DFT results

- ordered HfTe0.5S1.5 [P-3m1, no. 164]: r2SCAN+D3(BJ) formation energy from the elements -1.6 eV per atom
- ordered Sr2Al1.5Ga1.5 [Amm2, no. 38]: SG4 calculated energy band gap 0.0 eV
- CuPd3Zn [Cmcm, no. 63], (001) facet, film thickness 4.0 Å: HISS calculated energy band gap 0.0 eV
- MgSnZn [Cmc2_1, no. 36], Co(Zn), 1-in-8 replacement: DFT-LDA DOS within ~0.4 eV of E_F 0.338 states/eV per atom
- Ge4Ir [P3_121, no. 152], Au(Ir), 1-in-6 replacement: PET-OMat-S (machine-learned potential) substitution energy 1.7 eV
- FeNaO8Se2 [C2/m, no. 12]: LDA+U maximum local spin moment 4.169 μ_B
- O9S2U [P-1, no. 2]: r2SCAN0 calculated largest eigenvalue gap in the neighborhood of the Fermi level 5.797 eV, calculated HOMO-LUMO energy gap ΔE_HL 5.797 eV
- P4Rh7Sc3 [C2/m, no. 12], neutral v(Rh) (site 2 of 4), cell size N_atoms = 28: r2SCAN meta-GGA average nearest-neighbor outward relaxation at the defect site -0.050 Å, largest displacement magnitude among host-lattice atoms 0.151 Å
- AsRhS [P2_13, no. 198], (110) facet, film thickness 12.2 Å: r2SCAN meta-GGA surface formation energy 1.7 J/m^2
- CdF6K2Na [I4/m, no. 87], (100) facet, film thickness 12.0 Å: HISS (remark: doubtful: it includes the strain energy of another functional's geometry) surface formation energy 0.3 J/m^2
- Cd2MgS2Te [P3m1, no. 156], (11-20) facet, film thickness 10.6 Å: DFT-LDA (remark: doubtful: it includes the strain energy of another functional's geometry) surface formation energy 0.4 J/m^2
- Ba2In5SnSr3 [P-6m2, no. 187], neutral Sn(In) (10-fold site), cell size N_atoms = 33: r2SCAN meta-GGA DOS within ~0.4 eV of E_F 0.360 states/eV per atom
- Al2Ir2NiRu3, slab cut parallel to the (110) plane, ~8 Å thick, indexed on the ordered crystal's axes, outermost Al replaced by Ti: HSE03 calculated energy band gap 0.0 eV
- Mg2Pb2S3Se [Pm, no. 6]: HSE06 hybrid DFT calculated largest eigenvalue gap in the neighborhood of the Fermi level 1.323 eV, calculated HOMO-LUMO energy gap ΔE_HL 1.323 eV
- Cl3CrRb [C2/c, no. 15], neutral H(i), 40 atoms per supercell, pure elements as reference: r2SCAN meta-GGA (remark: not the ground state) formation energy 0.8 eV
- Ni4O5Zn [C2/m, no. 12], (100) facet, film thickness 4.3 Å: HISS (remark: not the ground state) net magnetization 0.4 Bohr magnetons per atom
- O8Si3Ti [P2/m, no. 10], N(O) (site 4 of 4), 12.5% N-doped: r2SCAN+rVV10 net magnetic moment of the simulation cell (spin only) 1 μ_B, maximum local spin moment 0.600 μ_B
- CrTa3W4 [P4/mmm, no. 123], (110) facet, film thickness 8.9 Å: r2SCAN meta-GGA calculated energy band gap 0.0 eV
- CrSi2 [Fddd, no. 70], (010) facet, film thickness 9.5 Å: GGA-PBEsol maximum local spin moment 1.268 μ_B
- Ruddlesden-Popper Ba2O4Zr [I4/mmm, no. 139], Ge(O) (next to 1 Zr), 1-in-20 replacement: r2SCAN meta-GGA (remark: doubtful) maximum local spin moment 0.892 μ_B
- alpha-Na2O4U, (100) facet, film thickness 5.7 Å: r2SCAN+D3(BJ) electron affinity (EA) 3.4 eV
- ordered Ba0.5Ca0.5Au [P4/mmm, no. 123]: SOGGA DOS within ~0.2 eV of E_F 0.680 states/eV per atom, ⟨v_F⟩ 5.118 10⁵ m/s
- TaTi2Sn2Se10 [C2/m], sheet, 1 layer: DFT-LDA calculated energy band gap 0.0 eV
- CuNi4P3Y2 [P-4m2, no. 115], neutral Cu(Ni) (site 3 of 3), 40 atoms per supercell, pure elements as reference: PET-OMat-S (machine-learned potential) formation energy 0.7 eV
- Ca2Ge3MgZn4 [P-4m2, no. 115], neutral Mg(Ca), 30 atoms per supercell, pure elements as reference: r2SCAN meta-GGA formation energy 2.0 eV
- AsHfMo [P31m, no. 157], neutral O(i), 27 atoms per supercell, pure elements as reference: r2SCAN meta-GGA (remark: doubtful) formation energy -1.6 eV
- C3NbSiW [P3m1, no. 156], neutral Nb(Si), 24 atoms per supercell, pure elements as reference: GGA-PBEsol formation energy 0.4 eV
- NbSn2PtS8 [P2/m]: rVV10 DOS within ~0.4 eV of E_F 0.313 states/eV per atom, G_H 20.46 GPa, isotropic Young's modulus in the Voigt–Reuss–Hill (VRH) scheme 52.29 GPa, Poisson's ratio (Voigt–Reuss–Hill average) 0.278
- Ba2N3Nb [C2/c, no. 15], neutral v(N) (site 2 of 4), cell size N_atoms = 24: HSE06 hybrid DFT (remark: doubtful) calculated largest eigenvalue gap in the neighborhood of the Fermi level 1.316 eV, net magnetic moment of the simulation cell (spin only) 0.000 μ_B, maximum local spin moment 0.000 μ_B
- MgO2 [Pa-3], Pd substituting for Mg, 1 in 16: r2SCAN meta-GGA substitution energy 5.9 eV
- As2Ga4NSb [I-42m, no. 121]: r2SCAN meta-GGA a-axis lattice constant 5.524 Å, c lattice constant 10.70 Å
- ZnGeO3 [Pnma], Fe substituting for Zn, 1 in 8: GGA-PBEsol substitution energy 1.4 eV